Relaxed structures from a DFT study of these cases:
- a 2-atom Zn cluster on Si(111), with one CH3 on each top Si atom
- a single Zn adatom on Si(111), with one CH3 on each top Si atom
- a 3-atom Zn cluster on Si(111), with one CH3 on each top Si atom
- a 4-atom Zn cluster on Si(111), with one CH3 on each top Si atom
- a 5-atom Zn cluster on Si(111), with one CH3 on each top Si atom
- a 6-atom Zn cluster on Si(111), with one CH3 on each top Si atom

They can include metastable forms and reference structures, such as a clean host or a free molecule. Learned potentials proposed many of the starting structures, and made any amorphous part.

A slab (C9H36Si54Zn2), relaxed in PBEsol with the first 27 atoms held:
101
Lattice="11.531 0 0 -5.7655 9.9861 0 0 0 29.4" pbc="T T F"
H 1.919 1.111 2
H 5.762 1.111 2
H 9.606 1.111 2
H -0.003 4.44 2
H 3.841 4.44 2
H 7.684 4.44 2
H -1.925 7.769 2
H 1.919 7.769 2
H 5.762 7.769 2
Si 1.919 1.111 3.496
Si 5.762 1.111 3.496
Si 9.606 1.111 3.496
Si -0.003 4.44 3.496
Si 3.841 4.44 3.496
Si 7.684 4.44 3.496
Si -1.925 7.769 3.496
Si 1.919 7.769 3.496
Si 5.762 7.769 3.496
Si 3.841 0.002 4.28
Si 7.684 0.002 4.28
Si 11.528 0.002 4.28
Si 1.919 3.33 4.28
Si 5.762 3.33 4.28
Si 9.606 3.33 4.28
Si -0.003 6.659 4.28
Si 3.841 6.659 4.28
Si 7.684 6.659 4.28
Si 3.841 0.001 6.625
Si 7.684 0.001 6.625
Si 11.528 0.001 6.625
Si 1.919 3.33 6.625
Si 5.763 3.33 6.624
Si 9.606 3.33 6.625
Si -0.003 6.658 6.625
Si 3.841 6.658 6.625
Si 7.685 6.658 6.625
Si -0.003 2.221 7.404
Si 3.842 2.221 7.404
Si 7.685 2.22 7.406
Si -1.924 5.549 7.407
Si 1.919 5.549 7.406
Si 5.763 5.549 7.406
Si -3.846 8.877 7.403
Si -0.003 8.878 7.406
Si 3.841 8.877 7.404
Si -3.846 8.876 9.749
Si -0.004 2.221 9.75
Si 3.844 2.222 9.75
Si 7.684 2.221 9.754
Si -1.924 5.548 9.754
Si 1.918 5.548 9.754
Si 5.763 5.548 9.754
Si -0.003 8.878 9.753
Si 3.84 8.876 9.751
Si 1.921 1.111 10.528
Si 5.763 1.11 10.542
Si 9.606 1.109 10.537
Si -0.003 4.438 10.543
Si 3.841 4.439 10.542
Si 7.686 4.439 10.543
Si -1.925 7.768 10.54
Si 1.919 7.767 10.541
Si 5.762 7.768 10.537
C 1.921 1.105 12.434
C 5.763 1.11 12.447
C 9.613 1.109 12.443
C 0 4.434 12.448
C 3.841 4.436 12.447
C 7.687 4.441 12.449
C -1.927 7.77 12.445
C 1.92 7.768 12.447
C 5.764 7.774 12.443
H 2.566 0.3 12.822
H 6.407 0.307 12.839
H 10.259 0.307 12.833
H 0.901 0.942 12.82
H 4.746 0.954 12.841
H 8.599 0.954 12.845
H 2.288 2.063 12.838
H 6.137 2.069 12.84
H 9.989 2.068 12.832
H 0.646 3.631 12.837
H 4.485 3.633 12.838
H 8.332 3.639 12.842
H -1.015 4.274 12.845
H 2.824 4.28 12.84
H 6.67 4.285 12.842
H 0.373 5.392 12.844
H 4.215 5.394 12.841
H 8.059 5.401 12.84
H -1.281 6.97 12.841
H 2.565 6.965 12.838
H 6.413 6.977 12.841
H -2.944 7.611 12.838
H 0.904 7.611 12.84
H 4.749 7.618 12.842
H -1.558 8.731 12.839
H 2.293 8.727 12.839
H 6.137 8.737 12.828
Zn 0.051 1.75 15.612
Zn -4.154 9.248 15.61

A slab (C9H36Si54Zn2), relaxed in rev-vdW-DF2 with the first 27 atoms held:
101
Lattice="11.531 0 0 -5.7655 9.9861 0 0 0 29.4" pbc="T T F"
H 1.919 1.111 2
H 5.762 1.111 2
H 9.606 1.111 2
H -0.003 4.44 2
H 3.841 4.44 2
H 7.684 4.44 2
H -1.925 7.769 2
H 1.919 7.769 2
H 5.762 7.769 2
Si 1.919 1.111 3.496
Si 5.762 1.111 3.496
Si 9.606 1.111 3.496
Si -0.003 4.44 3.496
Si 3.841 4.44 3.496
Si 7.684 4.44 3.496
Si -1.925 7.769 3.496
Si 1.919 7.769 3.496
Si 5.762 7.769 3.496
Si 3.841 0.002 4.28
Si 7.684 0.002 4.28
Si 11.528 0.002 4.28
Si 1.919 3.33 4.28
Si 5.762 3.33 4.28
Si 9.606 3.33 4.28
Si -0.003 6.659 4.28
Si 3.841 6.659 4.28
Si 7.684 6.659 4.28
Si 3.841 0.001 6.636
Si 7.684 0.002 6.636
Si 11.528 0.001 6.636
Si 1.919 3.33 6.636
Si 5.763 3.33 6.636
Si 9.606 3.33 6.636
Si -0.003 6.659 6.636
Si 3.841 6.658 6.636
Si 7.684 6.658 6.636
Si -0.003 2.221 7.427
Si 3.841 2.221 7.427
Si 7.684 2.221 7.429
Si -1.925 5.549 7.429
Si 1.919 5.549 7.429
Si 5.762 5.549 7.429
Si -3.847 8.877 7.427
Si -0.003 8.878 7.429
Si 3.84 8.878 7.427
Si -0.005 2.221 9.783
Si 3.843 2.222 9.783
Si 7.683 2.221 9.787
Si -1.926 5.549 9.786
Si 1.919 5.549 9.786
Si 5.762 5.548 9.787
Si -3.847 8.876 9.783
Si -0.003 8.878 9.786
Si 3.839 8.877 9.783
Si 1.919 1.111 10.57
Si 5.762 1.11 10.582
Si 9.606 1.11 10.577
Si -0.004 4.44 10.579
Si 3.84 4.439 10.582
Si 7.685 4.44 10.583
Si -1.925 7.768 10.58
Si 1.918 7.768 10.581
Si 5.761 7.768 10.577
C 1.92 1.11 12.484
C 5.76 1.11 12.498
C 9.61 1.109 12.493
C -0.002 4.437 12.495
C 3.839 4.437 12.498
C 7.686 4.44 12.499
C -1.927 7.769 12.495
C 1.92 7.768 12.497
C 5.761 7.773 12.493
H 2.552 0.301 12.877
H 6.391 0.3 12.891
H 10.243 0.3 12.885
H 0.903 0.964 12.875
H 4.744 0.968 12.892
H 8.595 0.968 12.893
H 2.301 2.062 12.883
H 6.146 2.061 12.892
H 9.997 2.061 12.884
H 0.63 3.627 12.885
H 4.47 3.626 12.89
H 8.318 3.632 12.893
H -1.018 4.293 12.891
H 2.822 4.295 12.892
H 6.67 4.298 12.894
H 0.384 5.387 12.893
H 4.225 5.387 12.893
H 8.071 5.392 12.893
H -1.296 6.961 12.893
H 2.551 6.959 12.89
H 6.396 6.968 12.89
H -2.944 7.627 12.888
H 0.903 7.627 12.891
H 4.746 7.632 12.89
H -1.544 8.722 12.889
H 2.306 8.72 12.89
H 6.145 8.727 12.882
Zn 0.119 1.981 15.897
Zn -4.036 9.102 15.902

A slab (C9H36Si54Zn2), relaxed in PBEsol with the first 27 atoms held:
101
Lattice="11.531 0 0 -5.7655 9.9861 0 0 0 29.4" pbc="T T F"
H 1.919 1.111 2
H 5.762 1.111 2
H 9.606 1.111 2
H -0.003 4.44 2
H 3.841 4.44 2
H 7.684 4.44 2
H -1.925 7.769 2
H 1.919 7.769 2
H 5.762 7.769 2
Si 1.919 1.111 3.496
Si 5.762 1.111 3.496
Si 9.606 1.111 3.496
Si -0.003 4.44 3.496
Si 3.841 4.44 3.496
Si 7.684 4.44 3.496
Si -1.925 7.769 3.496
Si 1.919 7.769 3.496
Si 5.762 7.769 3.496
Si 3.841 0.002 4.28
Si 7.684 0.002 4.28
Si 11.528 0.002 4.28
Si 1.919 3.33 4.28
Si 5.762 3.33 4.28
Si 9.606 3.33 4.28
Si -0.003 6.659 4.28
Si 3.841 6.659 4.28
Si 7.684 6.659 4.28
Si 3.84 0.002 6.625
Si 7.683 0.001 6.625
Si 11.528 0.001 6.625
Si 1.919 3.33 6.625
Si 5.762 3.33 6.625
Si 9.605 3.33 6.625
Si -0.003 6.659 6.625
Si 3.84 6.659 6.624
Si 7.683 6.659 6.625
Si -0.003 2.22 7.404
Si 3.84 2.22 7.406
Si 7.683 2.221 7.405
Si -1.925 5.55 7.404
Si 1.918 5.549 7.405
Si 5.761 5.55 7.405
Si -3.847 8.878 7.406
Si -0.004 8.878 7.406
Si 3.84 8.878 7.405
Si -0.004 2.22 9.751
Si 3.84 2.221 9.754
Si 7.683 2.221 9.751
Si -1.926 5.55 9.751
Si 1.919 5.55 9.752
Si 5.761 5.55 9.752
Si -3.847 8.879 9.754
Si -0.004 8.879 9.754
Si 3.84 8.877 9.752
Si 1.917 1.112 10.541
Si 5.762 1.112 10.542
Si 9.605 1.111 10.536
Si -0.003 4.44 10.535
Si 3.84 4.44 10.54
Si 7.683 4.44 10.537
Si -1.925 7.768 10.541
Si 1.918 7.769 10.54
Si 5.762 7.769 10.54
C 1.914 1.113 12.448
C 5.763 1.112 12.447
C 9.605 1.11 12.442
C -0.008 4.438 12.442
C 3.838 4.44 12.446
C 7.681 4.44 12.442
C -1.927 7.765 12.447
C 1.917 7.767 12.446
C 5.761 7.768 12.446
H 2.558 0.312 12.842
H 6.408 0.31 12.84
H 10.246 0.307 12.837
H 0.896 0.956 12.838
H 4.746 0.954 12.839
H 8.588 0.959 12.836
H 2.285 2.073 12.84
H 6.136 2.071 12.84
H 9.979 2.069 12.834
H 0.627 3.628 12.836
H 4.48 3.636 12.839
H 8.319 3.632 12.836
H -1.029 4.286 12.828
H 2.82 4.285 12.837
H 6.664 4.29 12.837
H 0.369 5.393 12.84
H 4.212 5.398 12.84
H 8.063 5.394 12.838
H -1.282 6.963 12.839
H 2.559 6.963 12.838
H 6.403 6.964 12.838
H -2.944 7.606 12.838
H 0.899 7.613 12.837
H 4.743 7.613 12.837
H -1.555 8.725 12.841
H 2.292 8.725 12.84
H 6.135 8.726 12.838
Zn -1.872 3.345 15.635
Zn -0.013 4.029 17.786

A slab (C9H36Si54Zn2), relaxed in rev-vdW-DF2 with the first 27 atoms held:
101
Lattice="11.531 0 0 -5.7655 9.9861 0 0 0 29.4" pbc="T T F"
H 1.919 1.111 2
H 5.762 1.111 2
H 9.606 1.111 2
H -0.003 4.44 2
H 3.841 4.44 2
H 7.684 4.44 2
H -1.925 7.769 2
H 1.919 7.769 2
H 5.762 7.769 2
Si 1.919 1.111 3.496
Si 5.762 1.111 3.496
Si 9.606 1.111 3.496
Si -0.003 4.44 3.496
Si 3.841 4.44 3.496
Si 7.684 4.44 3.496
Si -1.925 7.769 3.496
Si 1.919 7.769 3.496
Si 5.762 7.769 3.496
Si 3.841 0.002 4.28
Si 7.684 0.002 4.28
Si 11.528 0.002 4.28
Si 1.919 3.33 4.28
Si 5.762 3.33 4.28
Si 9.606 3.33 4.28
Si -0.003 6.659 4.28
Si 3.841 6.659 4.28
Si 7.684 6.659 4.28
Si 3.84 0.002 6.637
Si 7.683 0.001 6.636
Si 11.527 0.001 6.636
Si 1.918 3.33 6.636
Si 5.761 3.33 6.637
Si 9.605 3.33 6.636
Si -0.004 6.659 6.636
Si 3.839 6.659 6.636
Si 7.681 6.66 6.636
Si -0.004 2.22 7.426
Si 3.839 2.221 7.431
Si 7.683 2.22 7.428
Si 1.918 5.55 7.428
Si 5.76 5.549 7.429
Si -1.927 5.55 7.425
Si -3.848 8.879 7.429
Si -0.004 8.878 7.43
Si 3.839 8.878 7.429
Si -0.005 2.219 9.782
Si 3.838 2.221 9.788
Si 7.682 2.221 9.784
Si 5.757 5.549 9.786
Si -1.931 5.552 9.78
Si 1.918 5.55 9.785
Si -3.849 8.879 9.787
Si -0.005 8.878 9.788
Si 3.838 8.877 9.786
Si 1.916 1.112 10.582
Si 5.761 1.112 10.583
Si 9.604 1.111 10.576
Si -0.008 4.441 10.567
Si 3.837 4.439 10.585
Si 7.68 4.441 10.576
Si -1.928 7.769 10.581
Si 1.916 7.768 10.583
Si 5.76 7.768 10.581
C 1.914 1.113 12.498
C 5.763 1.113 12.499
C 9.608 1.112 12.492
C -0.013 4.44 12.482
C 3.834 4.439 12.501
C 7.681 4.439 12.491
C -1.928 7.765 12.497
C 1.915 7.766 12.5
C 5.759 7.767 12.497
H 2.545 0.305 12.893
H 6.394 0.303 12.892
H 10.238 0.303 12.887
H 0.897 0.972 12.892
H 4.747 0.971 12.893
H 8.592 0.975 12.889
H 2.299 2.065 12.891
H 6.148 2.064 12.892
H 9.996 2.064 12.882
H 0.614 3.627 12.875
H 4.462 3.628 12.897
H 8.308 3.626 12.884
H -1.032 4.303 12.874
H 2.817 4.3 12.895
H 6.665 4.302 12.888
H 0.377 5.388 12.879
H 4.221 5.389 12.897
H 8.073 5.387 12.888
H -1.296 6.955 12.889
H 2.543 6.954 12.895
H 6.389 6.957 12.891
H -2.944 7.622 12.89
H 0.898 7.627 12.892
H 4.743 7.627 12.891
H -1.543 8.716 12.892
H 2.303 8.716 12.894
H 6.147 8.718 12.891
Zn 9.513 3.206 15.941
Zn 1.226 4.036 15.896

A slab (C9H36Si54Zn3), relaxed in r2SCAN+rVV10 with the first 27 atoms held:
102
Lattice="11.531 0 0 -5.7655 9.9861 0 0 0 29.4" pbc="T T F"
H 1.919 1.111 2
H 5.762 1.111 2
H 9.606 1.111 2
H -0.003 4.44 2
H 3.841 4.44 2
H 7.684 4.44 2
H -1.925 7.769 2
H 1.919 7.769 2
H 5.762 7.769 2
Si 1.919 1.111 3.496
Si 5.762 1.111 3.496
Si 9.606 1.111 3.496
Si -0.003 4.44 3.496
Si 3.841 4.44 3.496
Si 7.684 4.44 3.496
Si -1.925 7.769 3.496
Si 1.919 7.769 3.496
Si 5.762 7.769 3.496
Si 3.841 0.002 4.28
Si 7.684 0.002 4.28
Si 11.528 0.002 4.28
Si 1.919 3.33 4.28
Si 5.762 3.33 4.28
Si 9.606 3.33 4.28
Si -0.003 6.659 4.28
Si 3.841 6.659 4.28
Si 7.684 6.659 4.28
Si 3.838 0.003 6.632
Si 7.682 0.002 6.631
Si 11.525 0.003 6.632
Si 1.916 3.332 6.632
Si 5.759 3.332 6.632
Si 9.603 3.331 6.631
Si -0.006 6.661 6.631
Si 3.838 6.662 6.631
Si 7.681 6.661 6.631
Si -0.008 2.223 7.425
Si 3.835 2.223 7.425
Si 7.679 2.222 7.422
Si -1.93 5.552 7.421
Si 1.914 5.552 7.423
Si 5.756 5.553 7.422
Si -3.852 8.881 7.424
Si -0.008 8.881 7.424
Si 3.836 8.881 7.426
Si -0.007 2.225 9.777
Si 3.836 2.226 9.777
Si 7.68 2.223 9.772
Si -1.93 5.554 9.772
Si 1.916 5.556 9.775
Si 5.756 5.556 9.773
Si -3.851 8.884 9.776
Si -0.006 8.883 9.776
Si 3.838 8.884 9.779
Si 1.912 1.117 10.574
Si 5.756 1.117 10.572
Si 9.6 1.119 10.575
Si -0.009 4.447 10.567
Si 3.834 4.446 10.572
Si 7.675 4.444 10.561
Si -1.931 7.773 10.568
Si 1.913 7.775 10.573
Si 5.757 7.774 10.575
C 1.904 1.115 12.48
C 5.749 1.114 12.478
C 9.59 1.121 12.481
C -0.025 4.445 12.474
C 3.826 4.444 12.479
C 7.665 4.442 12.465
C -1.943 7.764 12.476
C 1.903 7.77 12.479
C 5.753 7.769 12.481
H -1.044 4.33 12.849
H 2.508 0.295 12.873
H 6.359 0.298 12.868
H 10.203 0.309 12.876
H 0.889 0.999 12.865
H 4.735 0.992 12.863
H 8.576 0.995 12.865
H 2.307 2.05 12.873
H 6.148 2.051 12.871
H 9.982 2.061 12.874
H 0.574 3.624 12.873
H 4.43 3.624 12.87
H 8.271 3.625 12.861
H 2.811 4.329 12.863
H 6.652 4.332 12.856
H 0.375 5.38 12.872
H 4.231 5.379 12.871
H 8.073 5.377 12.856
H -1.346 6.937 12.866
H 6.357 6.947 12.872
H 2.508 6.951 12.87
H -2.961 7.65 12.854
H 0.887 7.653 12.863
H 4.739 7.655 12.869
H -1.538 8.694 12.878
H 2.306 8.705 12.874
H 6.161 8.701 12.875
Zn -1.873 4.154 15.764
Zn -3.249 6.476 15.762
Zn -1.984 5.66 18.036

A slab (C9H36Si54Zn3), relaxed in r2SCAN+rVV10 with the first 27 atoms held:
102
Lattice="11.531 0 0 -5.7655 9.9861 0 0 0 29.4" pbc="T T F"
H 1.919 1.111 2
H 5.762 1.111 2
H 9.606 1.111 2
H -0.003 4.44 2
H 3.841 4.44 2
H 7.684 4.44 2
H -1.925 7.769 2
H 1.919 7.769 2
H 5.762 7.769 2
Si 1.919 1.111 3.496
Si 5.762 1.111 3.496
Si 9.606 1.111 3.496
Si -0.003 4.44 3.496
Si 3.841 4.44 3.496
Si 7.684 4.44 3.496
Si -1.925 7.769 3.496
Si 1.919 7.769 3.496
Si 5.762 7.769 3.496
Si 3.841 0.002 4.28
Si 7.684 0.002 4.28
Si 11.528 0.002 4.28
Si 1.919 3.33 4.28
Si 5.762 3.33 4.28
Si 9.606 3.33 4.28
Si -0.003 6.659 4.28
Si 3.841 6.659 4.28
Si 7.684 6.659 4.28
Si 3.841 0.004 6.628
Si 7.681 0.003 6.628
Si 11.526 0.004 6.628
Si 1.918 3.331 6.63
Si 5.761 3.329 6.628
Si 9.605 3.331 6.629
Si -0.004 6.66 6.629
Si 3.839 6.659 6.628
Si 7.684 6.66 6.628
Si -0.005 2.222 7.414
Si 3.839 2.222 7.415
Si 7.683 2.221 7.415
Si 5.761 5.548 7.408
Si -1.926 5.55 7.413
Si 1.917 5.55 7.414
Si -3.846 8.88 7.407
Si -0.005 8.879 7.415
Si 3.837 8.88 7.407
Si -0.005 2.222 9.764
Si 3.839 2.222 9.766
Si 7.682 2.22 9.766
Si -1.926 5.549 9.763
Si 1.916 5.55 9.764
Si 5.761 5.544 9.755
Si -3.843 8.882 9.755
Si -0.006 8.879 9.766
Si 3.833 8.881 9.755
Si 5.761 7.769 10.518
Si 1.917 1.113 10.553
Si 5.76 1.112 10.557
Si 9.605 1.111 10.554
Si -0.005 4.441 10.555
Si 3.838 4.442 10.554
Si 7.683 4.44 10.552
Si -1.928 7.768 10.553
Si 1.916 7.769 10.552
C 5.757 7.775 12.424
C 1.914 1.113 12.459
C 5.759 1.116 12.463
C 9.607 1.104 12.461
C -0.007 4.446 12.46
C 7.678 4.449 12.458
C 3.845 4.453 12.461
C -1.941 7.777 12.459
C 1.916 7.776 12.459
H 1.51 2.049 12.85
H -0.416 5.381 12.847
H 3.434 5.388 12.849
H 7.276 5.389 12.843
H 5.122 6.974 12.812
H 6.769 7.63 12.812
H -2.361 8.711 12.84
H 1.513 8.713 12.847
H 5.377 8.727 12.802
H 1.304 0.297 12.853
H 5.151 0.3 12.857
H 9.009 0.278 12.851
H 2.924 0.995 12.855
H 6.77 1.001 12.857
H 10.62 0.998 12.854
H 9.192 2.033 12.856
H 5.354 2.053 12.85
H -0.612 3.627 12.855
H 3.246 3.634 12.862
H 7.065 3.638 12.855
H 1.005 4.335 12.854
H 4.859 4.348 12.85
H 8.688 4.332 12.857
H -2.544 6.956 12.854
H 1.31 6.96 12.856
H -0.932 7.676 12.864
H 2.928 7.662 12.853
Zn 5.944 6.199 15.577
Zn 4.544 8.501 15.614
Zn -4.295 8.562 15.553

A slab (C9H36Si54Zn3), relaxed in r2SCAN+rVV10 with the first 27 atoms held:
102
Lattice="11.531 0 0 -5.7655 9.9861 0 0 0 29.4" pbc="T T F"
H 1.919 1.111 2
H 5.762 1.111 2
H 9.606 1.111 2
H -0.003 4.44 2
H 3.841 4.44 2
H 7.684 4.44 2
H -1.925 7.769 2
H 1.919 7.769 2
H 5.762 7.769 2
Si 1.919 1.111 3.496
Si 5.762 1.111 3.496
Si 9.606 1.111 3.496
Si -0.003 4.44 3.496
Si 3.841 4.44 3.496
Si 7.684 4.44 3.496
Si -1.925 7.769 3.496
Si 1.919 7.769 3.496
Si 5.762 7.769 3.496
Si 3.841 0.002 4.28
Si 7.684 0.002 4.28
Si 11.528 0.002 4.28
Si 1.919 3.33 4.28
Si 5.762 3.33 4.28
Si 9.606 3.33 4.28
Si -0.003 6.659 4.28
Si 3.841 6.659 4.28
Si 7.684 6.659 4.28
Si 3.839 0.002 6.628
Si 7.682 0.002 6.627
Si 11.527 0.002 6.627
Si 1.919 3.332 6.627
Si 5.759 3.332 6.627
Si 9.605 3.332 6.627
Si -0.005 6.66 6.628
Si 3.839 6.657 6.627
Si 7.683 6.659 6.628
Si -0.003 2.223 7.407
Si 3.839 2.221 7.415
Si 7.681 2.222 7.406
Si 5.761 5.55 7.414
Si -1.927 5.55 7.413
Si 1.917 5.55 7.415
Si -3.848 8.879 7.413
Si -0.005 8.878 7.413
Si 3.839 8.877 7.406
Si 0 2.225 9.753
Si 3.838 2.222 9.764
Si 7.677 2.224 9.752
Si 5.761 5.55 9.763
Si -1.927 5.551 9.762
Si 1.918 5.551 9.764
Si -3.847 8.879 9.761
Si -0.005 8.879 9.761
Si 3.84 8.873 9.752
Si 5.761 1.112 10.55
Si 9.604 1.112 10.517
Si 1.916 1.112 10.552
Si -0.005 4.441 10.551
Si 3.839 4.441 10.555
Si 7.683 4.44 10.552
Si -1.926 7.77 10.553
Si 1.918 7.771 10.551
Si 5.762 7.77 10.55
C 9.604 1.113 12.423
C 1.903 1.111 12.459
C 5.767 1.113 12.456
C -0.009 4.436 12.458
C 3.837 4.441 12.46
C 7.687 4.43 12.458
C -1.928 7.77 12.459
C 1.921 7.783 12.457
C 5.755 7.775 12.457
H 1.292 0.293 12.846
H 9.002 0.287 12.81
H 6.783 1.014 12.845
H 10.621 1.007 12.808
H 1.496 2.045 12.85
H 5.348 2.04 12.85
H 9.19 2.048 12.806
H -0.614 3.614 12.847
H 7.08 3.611 12.85
H 8.7 4.312 12.847
H 3.438 5.379 12.849
H -2.326 8.709 12.848
H 1.516 8.722 12.84
H 5.337 8.708 12.844
H 5.177 0.284 12.851
H 2.911 0.992 12.86
H 3.223 3.628 12.851
H 1.001 4.323 12.854
H 4.847 4.318 12.853
H -0.422 5.367 12.851
H 7.285 5.364 12.856
H -2.542 6.958 12.85
H 1.313 6.971 12.859
H 5.155 6.953 12.852
H -0.918 7.647 12.852
H 2.933 7.671 12.851
H 6.766 7.673 12.855
Zn 8.236 0.254 15.594
Zn 10.931 0.273 15.596
Zn 9.566 2.595 15.608

A slab (C9H36Si54Zn3), relaxed in r2SCAN+rVV10 with the first 27 atoms held:
102
Lattice="11.531 0 0 -5.7655 9.9861 0 0 0 29.4" pbc="T T F"
H 1.919 1.111 2
H 5.762 1.111 2
H 9.606 1.111 2
H -0.003 4.44 2
H 3.841 4.44 2
H 7.684 4.44 2
H -1.925 7.769 2
H 1.919 7.769 2
H 5.762 7.769 2
Si 1.919 1.111 3.496
Si 5.762 1.111 3.496
Si 9.606 1.111 3.496
Si -0.003 4.44 3.496
Si 3.841 4.44 3.496
Si 7.684 4.44 3.496
Si -1.925 7.769 3.496
Si 1.919 7.769 3.496
Si 5.762 7.769 3.496
Si 3.841 0.002 4.28
Si 7.684 0.002 4.28
Si 11.528 0.002 4.28
Si 1.919 3.33 4.28
Si 5.762 3.33 4.28
Si 9.606 3.33 4.28
Si -0.003 6.659 4.28
Si 3.841 6.659 4.28
Si 7.684 6.659 4.28
Si 3.839 0.002 6.63
Si 7.683 0.001 6.63
Si 11.526 0.002 6.63
Si 1.917 3.33 6.63
Si 5.76 3.33 6.63
Si 9.604 3.33 6.63
Si -0.005 6.659 6.63
Si 3.838 6.66 6.63
Si 7.682 6.66 6.63
Si -0.005 2.221 7.412
Si 3.838 2.221 7.413
Si 7.682 2.22 7.41
Si -1.927 5.55 7.409
Si 1.917 5.55 7.411
Si 5.759 5.55 7.41
Si -3.849 8.879 7.412
Si -0.005 8.879 7.412
Si 3.839 8.879 7.414
Si -0.005 2.222 9.764
Si 3.838 2.222 9.764
Si 7.682 2.219 9.76
Si -1.928 5.55 9.759
Si 1.918 5.552 9.763
Si 5.758 5.552 9.76
Si -3.849 8.88 9.764
Si -0.004 8.88 9.763
Si 3.84 8.881 9.767
Si -0.005 4.442 10.545
Si 7.679 4.44 10.538
Si -1.927 7.769 10.546
Si 1.916 1.113 10.552
Si 5.759 1.113 10.55
Si 9.603 1.115 10.553
Si 3.838 4.441 10.55
Si 1.917 7.77 10.551
Si 5.761 7.769 10.553
C 7.673 4.44 12.443
C 1.911 1.112 12.459
C 5.757 1.111 12.457
C 9.597 1.118 12.459
C -0.017 4.443 12.452
C 3.834 4.441 12.457
C -1.935 7.762 12.454
C 1.91 7.767 12.458
C 5.761 7.766 12.459
H 6.366 0.294 12.849
H 0.897 0.997 12.845
H 4.743 0.989 12.843
H 8.584 0.993 12.845
H 8.278 3.623 12.841
H -1.037 4.328 12.829
H 2.819 4.327 12.843
H 6.66 4.329 12.835
H 8.081 5.374 12.836
H -1.339 6.935 12.846
H -2.953 7.648 12.833
H 0.896 7.651 12.842
H 4.747 7.653 12.849
H 2.515 0.293 12.853
H 10.21 0.306 12.856
H 2.316 2.047 12.852
H 6.156 2.047 12.851
H 9.991 2.057 12.853
H 0.58 3.622 12.853
H 4.437 3.621 12.85
H 0.383 5.377 12.85
H 4.239 5.375 12.85
H 2.515 6.948 12.851
H 6.364 6.945 12.852
H -1.529 8.691 12.857
H 2.314 8.701 12.853
H 6.169 8.699 12.854
Zn -1.862 4.166 15.741
Zn -3.243 6.489 15.739
Zn -1.935 5.697 17.999

A slab (C9H36Si54Zn3), relaxed in PBEsol with the first 27 atoms held:
102
Lattice="11.531 0 0 -5.7655 9.9861 0 0 0 29.4" pbc="T T F"
H 1.919 1.111 2
H 5.762 1.111 2
H 9.606 1.111 2
H -0.003 4.44 2
H 3.841 4.44 2
H 7.684 4.44 2
H -1.925 7.769 2
H 1.919 7.769 2
H 5.762 7.769 2
Si 1.919 1.111 3.496
Si 5.762 1.111 3.496
Si 9.606 1.111 3.496
Si -0.003 4.44 3.496
Si 3.841 4.44 3.496
Si 7.684 4.44 3.496
Si -1.925 7.769 3.496
Si 1.919 7.769 3.496
Si 5.762 7.769 3.496
Si 3.841 0.002 4.28
Si 7.684 0.002 4.28
Si 11.528 0.002 4.28
Si 1.919 3.33 4.28
Si 5.762 3.33 4.28
Si 9.606 3.33 4.28
Si -0.003 6.659 4.28
Si 3.841 6.659 4.28
Si 7.684 6.659 4.28
Si 3.842 0.003 6.625
Si 7.682 0.003 6.625
Si 11.527 0.003 6.625
Si 1.919 3.33 6.626
Si 5.762 3.328 6.625
Si 9.606 3.33 6.626
Si -0.003 6.659 6.625
Si 3.84 6.658 6.625
Si 7.685 6.659 6.625
Si -0.003 2.221 7.408
Si 3.84 2.221 7.408
Si 7.684 2.221 7.408
Si -1.925 5.549 7.406
Si 1.918 5.549 7.407
Si 5.762 5.548 7.402
Si -3.846 8.879 7.401
Si -0.004 8.878 7.407
Si 3.838 8.879 7.402
Si 5.762 5.543 9.748
Si -3.842 8.88 9.747
Si 3.835 8.881 9.748
Si -0.004 2.22 9.755
Si 3.841 2.221 9.756
Si 7.685 2.22 9.756
Si -1.924 5.549 9.753
Si 1.919 5.548 9.755
Si -0.004 8.878 9.754
Si 1.919 1.11 10.543
Si 5.762 1.111 10.545
Si 9.606 1.11 10.547
Si -0.003 4.439 10.544
Si 3.84 4.44 10.547
Si 7.685 4.44 10.543
Si -1.926 7.767 10.543
Si 1.917 7.767 10.543
Si 5.762 7.768 10.513
C 5.758 7.77 12.421
C 1.923 1.111 12.451
C 5.761 1.11 12.451
C 9.61 1.103 12.452
C -0.004 4.441 12.45
C 3.844 4.449 12.453
C 7.684 4.437 12.45
C -1.936 7.768 12.451
C 1.911 7.773 12.45
H 5.144 0.286 12.842
H 9.007 0.27 12.848
H 2.946 0.992 12.84
H 6.783 0.987 12.844
H 10.633 0.993 12.848
H 1.516 2.055 12.843
H 5.356 2.056 12.842
H -0.619 3.615 12.842
H 7.068 3.611 12.839
H 1.017 4.322 12.843
H 4.867 4.341 12.85
H 8.704 4.317 12.845
H -0.413 5.386 12.841
H 3.429 5.391 12.846
H 7.276 5.38 12.85
H -2.546 6.939 12.841
H 1.298 6.947 12.843
H 5.12 6.957 12.807
H 6.781 7.625 12.809
H -2.355 8.71 12.841
H 1.497 8.718 12.836
H 5.372 8.729 12.804
H 1.312 0.285 12.851
H 9.193 2.04 12.853
H 3.239 3.621 12.855
H -0.916 7.658 12.851
H 2.931 7.661 12.853
Zn -4.302 8.571 15.532
Zn 5.967 6.191 15.557
Zn 4.537 8.475 15.601
